DFT results

amorphous SiO2 with 4.1 OH per 100 Å² of surface, reaction O-H* + Si(OH)(OtBu)3 → O-Si(OtBu)3* + H2O (Si(OH)(OtBu)3 = tris(tert-butoxy)(hydroxy)silane), supercell area 1.45 nm², p_gas = 10 Pa / transition-state theory on r2SCAN+rVV10 (remark: this method missed its lab check on sticking probabilities; one patch of a glass that a learned potential made; the slab has a lower form; with estimated vibrations) / log10 of the site-normalised net rate (s⁻¹) at 150 °C, parallel reactions not considered: -6.1 / log10 of the site-normalised net rate (s⁻¹) at 250 °C, parallel reactions not considered: -4.2 / log10 of the site-normalised net rate (s⁻¹) at 350 °C, parallel reactions not considered: -4.0 / log10 of the site-normalised net rate (s⁻¹) at 450 °C, parallel reactions not considered: -3.9
bare TiN(100), reaction SiH3(NSi2H6) → SiH2(NSi2H6)* + H*, 1.16 nm² cell, gas at 10 Pa / transition-state theory on r2SCAN+rVV10 (remark: this method missed its lab check on sticking probabilities; assumes that the H is carried off; with estimated vibrations) / log10 of the site-normalised net rate (s⁻¹) at 150 °C, parallel reactions not considered: 2.8 / log10 of the site-normalised net rate (s⁻¹) at 250 °C, parallel reactions not considered: 4.2 / log10 of the site-normalised net rate (s⁻¹) at 350 °C, parallel reactions not considered: 4.2 / log10 of the site-normalised net rate (s⁻¹) at 450 °C, parallel reactions not considered: 3.7
clean tungsten (110) surface, reaction AlMe2(OiPr) → AlC4H10O* + CH3* (AlMe2(OiPr) = isopropoxodimethylaluminium) at a full inhibitor layer of acetylacetone (enol) (bound by Hacac → C5H7O2* + ½ H2; 2.7 per nm²), less one molecule per cell,, supercell area 1.48 nm², p_gas = 10 Pa / transition-state theory on optB88-vdW//r2SCAN+rVV10 (remark: not checked against measurements; from a constrained structure, not a true saddle; the product can fall back, so it assumes a further step that takes 1 s; with estimated vibrations) / log10 of the site-normalised net rate (s⁻¹) at 150 °C, parallel reactions not considered: 3.5 / log10 of the site-normalised net rate (s⁻¹) at 250 °C, parallel reactions not considered: 2.8 / log10 of the site-normalised net rate (s⁻¹) at 350 °C, parallel reactions not considered: 2.4
amorphous Ta2O5 with 4.7 OH per 100 Å² of surface, reaction [C2H5O]* + MoO2Cl2 → Cl* + [C2H5O]MoO2Cl at a full inhibitor layer of ethanol (bound by EtOH + OH* → C2H5O* + H2O; 4.7 per nm²), supercell area 1.27 nm², p_gas = 10 Pa / transition-state theory on ωB97M-V//r2SCAN+rVV10 (remark: not checked against measurements; from a constrained structure, not a true saddle; one patch of a glass that a learned potential made; the adsorbed product is only the whole precursor, with a bridging ligand; the products lie above the transition state; the slab has a lower form; with estimated vibrations) / log10 of the site-normalised net rate (s⁻¹) at 250 °C, parallel reactions not considered: 3.4 / log10 of the site-normalised net rate (s⁻¹) at 400 °C, parallel reactions not considered: 3.0 / log10 of the site-normalised net rate (s⁻¹) at 550 °C, parallel reactions not considered: 2.3
clean copper (111) surface, reaction [C2H3O2]* + AlMe3 → Me* + [C2H3O2]AlMe2* (AlMe3 = trimethylaluminium) at a full inhibitor layer of acetic acid (bound by AcOH → C2H3O2* + ½ H2; 6.7 per nm²), supercell area 1.48 nm², p_gas = 10 Pa / transition-state theory on rev-vdW-DF2//r2SCAN+rVV10 (remark: not checked against measurements; from a constrained structure, not a true saddle; the product can fall back, so it assumes a further step that takes 1 s; the top may be a constrained point on the way into the layer; with estimated vibrations) / log10 of the site-normalised net rate (s⁻¹) at 150 °C, parallel reactions not considered: -2.4 / log10 of the site-normalised net rate (s⁻¹) at 250 °C, parallel reactions not considered: -2.0 / log10 of the site-normalised net rate (s⁻¹) at 350 °C, parallel reactions not considered: -2.3
clean C54-TiSi2(001), reaction Hf(NMe2)4 → C8H23HfN4* + H* (by C-H scission; Hf(NMe2)4 = tetrakis(dimethylamido)hafnium) at a full inhibitor layer of pyridine (bound by pyridine → C5H4N* + H*; 3.8 per nm²), less one molecule per cell,, supercell area 1.57 nm², p_gas = 10 Pa / transition-state theory on rev-vdW-DF2//r2SCAN+rVV10 (remark: not checked against measurements; assumes that the H is carried off; from a constrained structure, not a true saddle; its electronic state is in doubt; the slab has a lower form; with estimated vibrations) / log10 of the site-normalised net rate (s⁻¹) at 150 °C, parallel reactions not considered: -19.5 / log10 of the site-normalised net rate (s⁻¹) at 250 °C, parallel reactions not considered: -17.1 / log10 of the site-normalised net rate (s⁻¹) at 350 °C, parallel reactions not considered: -15.5
clean molybdenum (110) surface, reaction triazole → C2H3N3* (with its ring open; triazole = 1,2,4-triazole), supercell area 1.12 nm², p_gas = 10 Pa / transition-state theory on optB88-vdW//r2SCAN+rVV10 (remark: r2SCAN+rVV10 missed its lab check on sticking probabilities) / log10 of the site-normalised net rate (s⁻¹) at 150 °C, parallel reactions not considered: 4.5 / log10 of the site-normalised net rate (s⁻¹) at 250 °C, parallel reactions not considered: 4.4 / log10 of the site-normalised net rate (s⁻¹) at 350 °C, parallel reactions not considered: 4.4 / log10 of the site-normalised net rate (s⁻¹) at 450 °C, parallel reactions not considered: 4.4
amorphous TiO2 with 4.1 OH per 100 Å² of surface, reaction SiMe3(NMe2) → SiMe3* + NMe2* (SiMe3(NMe2) = (dimethylamino)trimethylsilane), supercell area 1.46 nm², p_gas = 10 Pa / transition-state theory on optB88-vdW//r2SCAN+rVV10 (remark: r2SCAN+rVV10 missed its lab check on sticking probabilities; one patch of a glass that a learned potential made; the product can fall back, so it assumes a further step that takes 1 s; with estimated vibrations) / log10 of the site-normalised net rate (s⁻¹) at 150 °C, parallel reactions not considered: -0.4 / log10 of the site-normalised net rate (s⁻¹) at 250 °C, parallel reactions not considered: -2.5 / log10 of the site-normalised net rate (s⁻¹) at 350 °C, parallel reactions not considered: -4.4 / log10 of the site-normalised net rate (s⁻¹) at 450 °C, parallel reactions not considered: -5.8
a-MoO3 with 4.1 OH/nm² (Mo native oxide model), reaction MoO2Cl2 → MoO2Cl* + Cl*, supercell area 1.46 nm², p_gas = 10 Pa / transition-state theory on optB88-vdW//r2SCAN+rVV10 (remark: r2SCAN+rVV10 missed its lab check on sticking probabilities; a lower path may exist; from a constrained structure, not a true saddle; one patch of a glass that a learned potential made; the product can fall back, so it assumes a further step that takes 1 s; the product isn't quite the equation's; with estimated vibrations) / log10 of the site-normalised net rate (s⁻¹) at 150 °C, parallel reactions not considered: -7.4 / log10 of the site-normalised net rate (s⁻¹) at 250 °C, parallel reactions not considered: -8.6 / log10 of the site-normalised net rate (s⁻¹) at 350 °C, parallel reactions not considered: -9.4 / log10 of the site-normalised net rate (s⁻¹) at 450 °C, parallel reactions not considered: -9.9
amorphous Al2O3 with 7.2 OH per 100 Å² of surface, reaction tBuCOOH → O2CtBu* + H* (by O-H scission; tBuCOOH = pivalic acid), supercell area 1.11 nm², p_gas = 10 Pa / transition-state theory on r2SCAN+rVV10 (remark: this method missed its lab check on sticking probabilities; includes a surface proton's move; one patch of a glass that a learned potential made; the product can fall back, so it assumes a further step that takes 1 s; the slab has a lower form; with estimated vibrations) / log10 of the site-normalised net rate (s⁻¹) at 150 °C, parallel reactions not considered: 0.0 / log10 of the site-normalised net rate (s⁻¹) at 250 °C, parallel reactions not considered: 0.0 / log10 of the site-normalised net rate (s⁻¹) at 350 °C, parallel reactions not considered: -1.5 / log10 of the site-normalised net rate (s⁻¹) at 450 °C, parallel reactions not considered: -3.2
hydroxylated (-111) surface of monoclinic ZrO2, with 4.5 bridging OH groups per nm², reaction Ru(tmm)(CO)3 → Ru(tmm)(CO)2* + CO (Ru(tmm)(CO)3 = tricarbonyl(trimethylenemethane)ruthenium) at a full inhibitor layer of butanethiol (bound by BuSH + OH* → C4H9S* + H2O; 3.0 per nm²), less one molecule per cell,, supercell area 1.33 nm², p_gas = 10 Pa / transition-state theory on optB88-vdW//r2SCAN+rVV10 (remark: not checked against measurements; from a constrained structure, not a true saddle; other bonds change too; the constraint may raise the top; with estimated vibrations) / log10 of the site-normalised net rate (s⁻¹) at 150 °C, parallel reactions not considered: -12.2 / log10 of the site-normalised net rate (s⁻¹) at 250 °C, parallel reactions not considered: -10.0 / log10 of the site-normalised net rate (s⁻¹) at 350 °C, parallel reactions not considered: -8.5
amorphous Si3N4 surface with 4.3 NH2 nm⁻² and 4.3 NH nm⁻², reaction Ru(tmm)(CO)3 → Ru(tmm)(CO)2* + CO (Ru(tmm)(CO)3 = tricarbonyl(trimethylenemethane)ruthenium) at a full inhibitor layer of acetic acid (bound by AcOH + NH2* → C2H3O2* + NH3; 4.3 per nm²), less one molecule per cell,, supercell area 1.16 nm², p_gas = 10 Pa / transition-state theory on HSE06-D3(BJ)//r2SCAN+rVV10 (remark: not checked against measurements; its edge-sharing tetrahedra may be unusually reactive; one patch of a glass that a learned potential made; the slab has a lower form; with estimated vibrations) / log10 of the site-normalised net rate (s⁻¹) at 150 °C, parallel reactions not considered: -14.3 / log10 of the site-normalised net rate (s⁻¹) at 250 °C, parallel reactions not considered: -11.6 / log10 of the site-normalised net rate (s⁻¹) at 350 °C, parallel reactions not considered: -9.8
bare Ru(0001), reaction RuO4 → RuO3* + O* at a full inhibitor layer of butanal (bound by butanal → C4H7O* + ½ H2; 3.8 per nm²), 1.57 nm² cell, gas at 10 Pa / transition-state theory on r2SCAN+rVV10 (remark: not checked against measurements; from a constrained structure, not a true saddle; the adsorbed precursor is ionized, so this holds only at about one per cell; the inhibitors move aside, over an unknown barrier; the rate leaves out the wait in a deeper state, so may be far too fast; the top may be a constrained point on the way into the layer; with estimated vibrations) / log10 of the site-normalised net rate (s⁻¹) at 150 °C, parallel reactions not considered: 4.3 / log10 of the site-normalised net rate (s⁻¹) at 250 °C, parallel reactions not considered: 4.2 / log10 of the site-normalised net rate (s⁻¹) at 350 °C, parallel reactions not considered: 4.0
native oxide of tungsten, modeled as amorphous WO3 with 4.1 OH per nm², reaction O-H* + Ru(tmm)(CO)3 → O-Ru(CO)3(tmm·H)* (Ru(tmm)(CO)3 = tricarbonyl(trimethylenemethane)ruthenium) at a full inhibitor layer of (dimethylamino)trimethylsilane (bound by SiMe3(NMe2) + H* → SiC3H9* + C2H7N; 2.7 per nm²), supercell area 1.46 nm², p_gas = 10 Pa / transition-state theory on rev-vdW-DF2//r2SCAN+rVV10 (remark: not checked against measurements; a higher saddle may lie on the way; one patch of a glass that a learned potential made; the product can fall back, so it assumes a further step that takes 1 s; with estimated vibrations) / log10 of the site-normalised net rate (s⁻¹) at 150 °C, parallel reactions not considered: -44.9 / log10 of the site-normalised net rate (s⁻¹) at 250 °C, parallel reactions not considered: -39.0 / log10 of the site-normalised net rate (s⁻¹) at 350 °C, parallel reactions not considered: -35.0
amorphous HfO2 with 6.7 OH per 100 Å² of surface, reaction O-[C6H11]* + Ru(EtCp)2 → O-Ru(EtCp)* + [C6H11]EtCp (Ru(EtCp)2 = bis(ethylcyclopentadienyl)ruthenium) at a full inhibitor layer of 3-hexyne (bound by hexyne + H* → C6H11*; 2.5 per nm²), supercell area 1.19 nm², p_gas = 10 Pa / transition-state theory on optB88-vdW//r2SCAN+rVV10 (remark: not checked against measurements; an unconfirmed saddle; one patch of a glass that a learned potential made; the separated products may be too high; with estimated vibrations) / log10 of the site-normalised net rate (s⁻¹) at 150 °C, parallel reactions not considered: -32.8 / log10 of the site-normalised net rate (s⁻¹) at 250 °C, parallel reactions not considered: -26.9 / log10 of the site-normalised net rate (s⁻¹) at 350 °C, parallel reactions not considered: -22.9
Cu2O(100) with 5.6×10¹⁴ cm⁻² bridging OH (copper native oxide model), reaction O-H* + HfCl4 → O-HfCl3* + HCl at a full inhibitor layer of butanethiol (bound by BuSH + OH* → C4H9S* + H2O; 5.6 per nm²), less one molecule per cell,, supercell area 1.43 nm², p_gas = 10 Pa / transition-state theory on r2SCAN+rVV10 (remark: not checked against measurements; with estimated vibrations) / log10 of the site-normalised net rate (s⁻¹) at 150 °C, parallel reactions not considered: -5.5 / log10 of the site-normalised net rate (s⁻¹) at 250 °C, parallel reactions not considered: -4.6 / log10 of the site-normalised net rate (s⁻¹) at 350 °C, parallel reactions not considered: -3.9
wurtzite CoO(0001) with 5.7 bridging OH per nm² (a model of native cobalt oxide), reaction C6H6N* + H2O → aniline + OH* at a full inhibitor layer of aniline (bound by aniline + OH* → C6H6N* + H2O; 3.6 per nm²), supercell area 1.40 nm², p_gas = 10 Pa / transition-state theory on r2SCAN+rVV10 (remark: this method missed its lab check on layers' densities and losses; includes a rearrangement of the surface) / log10 of the site-normalised net rate (s⁻¹) at 150 °C, parallel reactions not considered: 2.9 / log10 of the site-normalised net rate (s⁻¹) at 250 °C, parallel reactions not considered: 3.5 / log10 of the site-normalised net rate (s⁻¹) at 350 °C, parallel reactions not considered: 3.9 / log10 of the site-normalised net rate (s⁻¹) at 450 °C, parallel reactions not considered: 4.0
Si0.5Ge0.5(100), with OH on each dimer's Si and H on its Ge, on alternate sides of the row, reaction aniline → NHPh* + H* (by N-H scission, opening one of the surface's Si-Ge bonds), supercell area 1.22 nm², p_gas = 10 Pa / transition-state theory on optB88-vdW//r2SCAN+rVV10 (remark: r2SCAN+rVV10 missed its lab check on sticking probabilities; a higher saddle may lie on the way; one random arrangement of the alloy; the product can fall back, so it assumes a further step that takes 1 s) / log10 of the site-normalised net rate (s⁻¹) at 150 °C, parallel reactions not considered: -3.3 / log10 of the site-normalised net rate (s⁻¹) at 250 °C, parallel reactions not considered: -5.0 / log10 of the site-normalised net rate (s⁻¹) at 350 °C, parallel reactions not considered: -6.4 / log10 of the site-normalised net rate (s⁻¹) at 450 °C, parallel reactions not considered: -7.4